Simulation summary

We ran AM05 on face-centered cubic Ru and found that its transverse elastic wave velocity in the polycrystal is 4.015 km s⁻¹ and its Debye temperature ΘD from the average sound velocity is 560.5 K. When Ru (P63/mmc) is measured, the Debye temperature is 600 K (0 K). When Ru (hcp, P63/mmc) is measured, the transverse speed of sound is 3740 m/s.
When NiCu₃ in Pm-3m is calculated with DFT (PBEsol) (remark: doubtful), the transverse elastic wave velocity in the polycrystal is 2.529 km s⁻¹ and the Debye temperature ΘD from the average sound velocity is 380.1 K.